Computed values

Q: What does r²SCAN+rVV10 give for CsCdAs (space group P4/nmm)?
A: The energy of the cheapest swap of two unlike atoms is 3.54 eV.

Task: estimate the DFT (r2SCAN) result for BiIrSe (space group P213) (elements: metals).
Answer: energy of the cheapest swap of two unlike atoms 4.22 eV

Q: What does DFT (r2SCAN) give for MgZn3 (space group P63/mmc)?
A: The energy of the cheapest swap of two unlike atoms is 0.43 eV.

Task: estimate the DFT (r2SCAN) result for LuNi (space group Pnma) (elements: metals) (remark: another defect is cheaper).
Answer: energy of the cheapest swap of two unlike atoms 4.23 eV

Q: What does r²SCAN+rVV10 give for hexagonal gallium telluride (space group P63/mmc)?
A: The energy of the cheapest swap of two unlike atoms is 3.11 eV.

Q: What does DFT (r2SCAN) give for Mn3Fe3BP2 (space group P-62m) (elements: metals)?
A: The energy of the cheapest swap of two unlike atoms is 0.53 eV.

Task: estimate the DFT (r2SCAN) result for CsCeZnSe2S (space group Cmcm) (elements: metals).
Answer: energy of the cheapest swap of two unlike atoms 1.92 eV

Task: estimate the DFT (r2SCAN) result for Rb2Zn2ThSe3S2 (space group Cmcm) (elements: metals).
Answer: energy of the cheapest swap of two unlike atoms 1.97 eV

Task: estimate the DFT (r2SCAN) result for Cu2CdO4 (space group I41/a) (elements: metals).
Answer: energy of the cheapest swap of two unlike atoms 3.11 eV

Task: estimate the DFT (r2SCAN) result for C11b molybdenum digermanide (elements: metals).
Answer: energy of the cheapest swap of two unlike atoms 4.57 eV

Task: estimate the r²SCAN+rVV10 result for Hg3As4O12I2 (space group C2/c).
Answer: energy of the cheapest swap of two unlike atoms 6.09 eV

Task: estimate the DFT (r2SCAN) result for Mn2AlTe4 (space group Fd-3m) (elements: metals).
Answer: energy of the cheapest swap of two unlike atoms 0.19 eV

Q: What does DFT (r2SCAN) give for PbPoO3 (space group P21/c) (elements: metals)?
A: The energy of the cheapest swap of two unlike atoms is 0.48 eV.

Task: estimate the DFT (r2SCAN) result for α-ThSi2-type lanthanum digermanide (elements: metals) (remark: another defect is cheaper).
Answer: energy of the cheapest swap of two unlike atoms 4.88 eV

Task: estimate the DFT (r2SCAN) result for Ba5Sb2O2 (space group P4/mmm) (elements: metals).
Answer: energy of the cheapest swap of two unlike atoms 6.43 eV

Q: What does r²SCAN+rVV10 give for CsIn4As3Se2 (space group P-4m2) (elements: metals)?
A: The energy of the cheapest swap of two unlike atoms is 2.98 eV.